Simulation summary

detailed balance with unit sticking on rev-vdW-DF2 run on CH₂NH on Hf/N-terminated HfN(100) (remark: this method missed its lab check on binding energies) finished: base-10 logarithm of the desorption rate constant in s⁻¹ at 200 °C = -3.7, base-10 logarithm of the desorption rate constant in s⁻¹ at 300 °C = -0.1, base-10 logarithm of the desorption rate constant in s⁻¹ at 400 °C = 2.3
detailed balance with unit sticking on r²SCAN+rVV10//rev-vdW-DF2 run on CH₄/Mo(110) adsorption system (remark: the same calculation in rev-vdW-DF2 missed its lab check on binding energies) finished: base-10 logarithm of the desorption rate constant in s⁻¹ at 200 °C = 10.8, base-10 logarithm of the desorption rate constant in s⁻¹ at 300 °C = 10.9, base-10 logarithm of the desorption rate constant in s⁻¹ at 400 °C = 10.9
detailed balance with unit sticking on r²SCAN+rVV10//rev-vdW-DF2 run on CH₃N(CH₃)CHCHN(CH₃)CH₃/Co(0001) adsorption system (remark: the same calculation in rev-vdW-DF2 missed its lab check on binding energies) finished: base-10 logarithm of the desorption rate constant in s⁻¹ at 200 °C = -3.8, base-10 logarithm of the desorption rate constant in s⁻¹ at 300 °C = 0.3, base-10 logarithm of the desorption rate constant in s⁻¹ at 400 °C = 3.1
detailed balance with unit sticking on rev-vdW-DF2 run on CH₃I/Rh(111) adsorption system (remark: this method missed its lab check on binding energies) finished: base-10 logarithm of the desorption rate constant in s⁻¹ at 200 °C = 2.9, base-10 logarithm of the desorption rate constant in s⁻¹ at 300 °C = 5.0, base-10 logarithm of the desorption rate constant in s⁻¹ at 400 °C = 6.4
detailed balance with unit sticking on rev-vdW-DF2 run on CH₃CH(CH₃)NCHCHNC(CH₂)CH₃ adsorbed on δ-Ni₂Si(100) (b < a < c setting) with Ni termination (remark: this method missed its lab check on binding energies) finished: base-10 logarithm of the desorption rate constant in s⁻¹ at 200 °C = -11.0, base-10 logarithm of the desorption rate constant in s⁻¹ at 300 °C = -5.3, base-10 logarithm of the desorption rate constant in s⁻¹ at 400 °C = -1.4
detailed balance with unit sticking on rev-vdW-DF2 run on ZnCl₂/Ir(111) adsorption system (remark: this method missed its lab check on binding energies) finished: base-10 logarithm of the desorption rate constant in s⁻¹ at 200 °C = -2.3, base-10 logarithm of the desorption rate constant in s⁻¹ at 300 °C = 0.8, base-10 logarithm of the desorption rate constant in s⁻¹ at 400 °C = 2.9
detailed balance with unit sticking on optB88-vdW//rev-vdW-DF2 run on adsorbed [Cu(acac)2] on the (111) surface of copper, acac: acetylacetonate (remark: the same calculation in rev-vdW-DF2 missed its lab check on binding energies) finished: base-10 logarithm of the desorption rate constant in s⁻¹ at 200 °C = -1.0, base-10 logarithm of the desorption rate constant in s⁻¹ at 300 °C = 2.2, base-10 logarithm of the desorption rate constant in s⁻¹ at 400 °C = 4.5
detailed balance with unit sticking on optB88-vdW//rev-vdW-DF2 run on NHNH on Mo/N-terminated β-Mo₂N(001) (remark: the same calculation in rev-vdW-DF2 missed its lab check on binding energies) finished: base-10 logarithm of the desorption rate constant in s⁻¹ at 200 °C = -19.6, base-10 logarithm of the desorption rate constant in s⁻¹ at 300 °C = -13.2, base-10 logarithm of the desorption rate constant in s⁻¹ at 400 °C = -8.6
detailed balance with unit sticking on rev-vdW-DF2 run on adsorbed Ta(CH₃)₃Cl₂ on Al-terminated Al₃Ta(110) (remark: this method missed its lab check on binding energies; an adsorbed state has a lower form, perhaps behind a barrier) finished: base-10 logarithm of the desorption rate constant in s⁻¹ at 200 °C = 11.2, base-10 logarithm of the desorption rate constant in s⁻¹ at 300 °C = 12.1, base-10 logarithm of the desorption rate constant in s⁻¹ at 400 °C = 12.7
detailed balance with unit sticking on rev-vdW-DF2 run on AlI₃ on Al/Sc-terminated Al₃Sc(111) (remark: this method missed its lab check on binding energies) finished: base-10 logarithm of the desorption rate constant in s⁻¹ at 200 °C = -9.4, base-10 logarithm of the desorption rate constant in s⁻¹ at 300 °C = -4.9, base-10 logarithm of the desorption rate constant in s⁻¹ at 400 °C = -1.7
detailed balance with unit sticking on r²SCAN+rVV10//rev-vdW-DF2 run on cyclo[CH2CH2CH2CH2CHCH] adsorbed on Ru(10-15) (remark: the same calculation in rev-vdW-DF2 missed its lab check on binding energies) finished: base-10 logarithm of the desorption rate constant in s⁻¹ at 200 °C = -6.4, base-10 logarithm of the desorption rate constant in s⁻¹ at 300 °C = -2.3, base-10 logarithm of the desorption rate constant in s⁻¹ at 400 °C = 0.5
detailed balance with unit sticking on rev-vdW-DF2 run on RhCl₃ adsorption on Si-terminated MnP-type RhSi(011), axes ordered b < a < c (remark: this method missed its lab check on binding energies; some starts fell apart, so it may be short-lived) finished: base-10 logarithm of the desorption rate constant in s⁻¹ at 200 °C = -32.0, base-10 logarithm of the desorption rate constant in s⁻¹ at 300 °C = -23.3, base-10 logarithm of the desorption rate constant in s⁻¹ at 400 °C = -17.2
detailed balance with unit sticking on RPBE//rev-vdW-DF2 run on adsorbed HCHO on Si-terminated Mo₃Si(110) (remark: the same calculation in rev-vdW-DF2 missed its lab check on binding energies) finished: base-10 logarithm of the desorption rate constant in s⁻¹ at 200 °C = 10.9, base-10 logarithm of the desorption rate constant in s⁻¹ at 300 °C = 11.9, base-10 logarithm of the desorption rate constant in s⁻¹ at 400 °C = 12.6
detailed balance with unit sticking on optB88-vdW//rev-vdW-DF2 run on CH3NH2 adsorbed on Si-terminated tetragonal MoSi2(112) (remark: the same calculation in rev-vdW-DF2 missed its lab check on binding energies) finished: base-10 logarithm of the desorption rate constant in s⁻¹ at 200 °C = 4.4, base-10 logarithm of the desorption rate constant in s⁻¹ at 300 °C = 6.4, base-10 logarithm of the desorption rate constant in s⁻¹ at 400 °C = 7.9
detailed balance with unit sticking on optB88-vdW//rev-vdW-DF2 run on SiH₃N(CH₃)₂ on the silicon-terminated PtSi(011) surface, Miller index referred to axes b < a < c (remark: the same calculation in rev-vdW-DF2 missed its lab check on binding energies) finished: base-10 logarithm of the desorption rate constant in s⁻¹ at 200 °C = 3.8, base-10 logarithm of the desorption rate constant in s⁻¹ at 300 °C = 6.3, base-10 logarithm of the desorption rate constant in s⁻¹ at 400 °C = 7.9
detailed balance with unit sticking on rev-vdW-DF2 run on CO/Pt(111) adsorption system (remark: this method missed its lab check on binding energies) finished: base-10 logarithm of the desorption rate constant in s⁻¹ at 200 °C = -3.7, base-10 logarithm of the desorption rate constant in s⁻¹ at 300 °C = -0.2, base-10 logarithm of the desorption rate constant in s⁻¹ at 400 °C = 2.2
detailed balance with unit sticking on RPBE//rev-vdW-DF2 run on adsorbed AlH₂F on the Al-terminated γ-TiAl(110) surface (remark: the same calculation in rev-vdW-DF2 missed its lab check on binding energies; a bond is so stretched that an adsorbate may be little more than its pieces) finished: base-10 logarithm of the desorption rate constant in s⁻¹ at 200 °C = 1.3, base-10 logarithm of the desorption rate constant in s⁻¹ at 300 °C = 4.0, base-10 logarithm of the desorption rate constant in s⁻¹ at 400 °C = 5.8
detailed balance with unit sticking on RPBE//rev-vdW-DF2 run on CH₃CHCHC(CH₃)O on Al-terminated θ-CuAl₂(001) (remark: the same calculation in rev-vdW-DF2 missed its lab check on binding energies) finished: base-10 logarithm of the desorption rate constant in s⁻¹ at 200 °C = 6.9, base-10 logarithm of the desorption rate constant in s⁻¹ at 300 °C = 9.0, base-10 logarithm of the desorption rate constant in s⁻¹ at 400 °C = 10.4
detailed balance with unit sticking on r²SCAN+rVV10//rev-vdW-DF2 run on O2 adsorbed on Al/Co-terminated CoAl(110) (remark: the same calculation in rev-vdW-DF2 missed its lab check on binding energies; some starts fell apart, so it may be short-lived; the slab's lower magnetic state isn't used) finished: base-10 logarithm of the desorption rate constant in s⁻¹ at 200 °C = -6.1, base-10 logarithm of the desorption rate constant in s⁻¹ at 300 °C = -2.2, base-10 logarithm of the desorption rate constant in s⁻¹ at 400 °C = 0.5
detailed balance with unit sticking on rev-vdW-DF2 run on atomic F adsorbed on Si-terminated CoSi2(111) (remark: this method missed its lab check on binding energies) finished: base-10 logarithm of the desorption rate constant in s⁻¹ at 200 °C = -38.0, base-10 logarithm of the desorption rate constant in s⁻¹ at 300 °C = -28.8, base-10 logarithm of the desorption rate constant in s⁻¹ at 400 °C = -22.4
detailed balance with unit sticking on rev-vdW-DF2 run on AlCl₂F on Al/Ir-terminated IrAl(110) (remark: this method missed its lab check on binding energies) finished: base-10 logarithm of the desorption rate constant in s⁻¹ at 200 °C = -5.5, base-10 logarithm of the desorption rate constant in s⁻¹ at 300 °C = -1.5, base-10 logarithm of the desorption rate constant in s⁻¹ at 400 °C = 1.2
detailed balance with unit sticking on r²SCAN+rVV10//rev-vdW-DF2 run on adsorbed CH₂NH on Si-terminated NbSi₂(101̄2) (remark: the same calculation in rev-vdW-DF2 missed its lab check on binding energies) finished: base-10 logarithm of the desorption rate constant in s⁻¹ at 200 °C = -3.6, base-10 logarithm of the desorption rate constant in s⁻¹ at 300 °C = 0.2, base-10 logarithm of the desorption rate constant in s⁻¹ at 400 °C = 2.8
detailed balance with unit sticking on optB88-vdW//rev-vdW-DF2 run on Al(N(CH3)2)2Cp adsorbed on Al-terminated RuAl(100) (remark: the same calculation in rev-vdW-DF2 missed its lab check on binding energies) finished: base-10 logarithm of the desorption rate constant in s⁻¹ at 200 °C = -12.1, base-10 logarithm of the desorption rate constant in s⁻¹ at 300 °C = -6.2, base-10 logarithm of the desorption rate constant in s⁻¹ at 400 °C = -2.1
detailed balance with unit sticking on rev-vdW-DF2 run on CpH adsorbed on Sc/Si-terminated ScSi(010) (axes c < a < b) (remark: this method missed its lab check on binding energies) finished: base-10 logarithm of the desorption rate constant in s⁻¹ at 200 °C = 1.7, base-10 logarithm of the desorption rate constant in s⁻¹ at 300 °C = 4.3, base-10 logarithm of the desorption rate constant in s⁻¹ at 400 °C = 6.1
detailed balance with unit sticking on r²SCAN+rVV10//rev-vdW-DF2 run on CH3I adsorbed on Si-terminated NiSi2(111) (remark: the same calculation in rev-vdW-DF2 missed its lab check on binding energies) finished: base-10 logarithm of the desorption rate constant in s⁻¹ at 200 °C = 11.2, base-10 logarithm of the desorption rate constant in s⁻¹ at 300 °C = 11.7, base-10 logarithm of the desorption rate constant in s⁻¹ at 400 °C = 12.1
detailed balance with unit sticking on r²SCAN+rVV10//rev-vdW-DF2 run on adsorbed AlH₂F on Al-terminated Al₃Ti(110) (remark: the same calculation in rev-vdW-DF2 missed its lab check on binding energies) finished: base-10 logarithm of the desorption rate constant in s⁻¹ at 200 °C = -4.7, base-10 logarithm of the desorption rate constant in s⁻¹ at 300 °C = -0.9, base-10 logarithm of the desorption rate constant in s⁻¹ at 400 °C = 1.7
detailed balance with unit sticking on optB88-vdW//rev-vdW-DF2 run on WOI₂/W(110) adsorption system (remark: the same calculation in rev-vdW-DF2 missed its lab check on binding energies; some starts fell apart, so it may be short-lived) finished: base-10 logarithm of the desorption rate constant in s⁻¹ at 200 °C = -44.2, base-10 logarithm of the desorption rate constant in s⁻¹ at 300 °C = -33.2, base-10 logarithm of the desorption rate constant in s⁻¹ at 400 °C = -25.5
detailed balance with unit sticking on optB88-vdW//rev-vdW-DF2 run on atomic Cl adsorbed on Co/Si-terminated CoSi(100) (remark: the same calculation in rev-vdW-DF2 missed its lab check on binding energies) finished: base-10 logarithm of the desorption rate constant in s⁻¹ at 200 °C = -21.6, base-10 logarithm of the desorption rate constant in s⁻¹ at 300 °C = -15.4, base-10 logarithm of the desorption rate constant in s⁻¹ at 400 °C = -11.0
detailed balance with unit sticking on optB88-vdW//rev-vdW-DF2 run on Al(C2H5)F2 adsorbed on Al/Ni-terminated NiAl(110) (remark: the same calculation in rev-vdW-DF2 missed its lab check on binding energies) finished: base-10 logarithm of the desorption rate constant in s⁻¹ at 200 °C = -1.6, base-10 logarithm of the desorption rate constant in s⁻¹ at 300 °C = 1.8, base-10 logarithm of the desorption rate constant in s⁻¹ at 400 °C = 4.1
detailed balance with unit sticking on r²SCAN+rVV10//rev-vdW-DF2 run on TiF₄(ads) on Si-terminated TiSi₂(111), C54 phase (remark: the same calculation in rev-vdW-DF2 missed its lab check on binding energies) finished: base-10 logarithm of the desorption rate constant in s⁻¹ at 200 °C = 12.4, base-10 logarithm of the desorption rate constant in s⁻¹ at 300 °C = 12.8, base-10 logarithm of the desorption rate constant in s⁻¹ at 400 °C = 13.0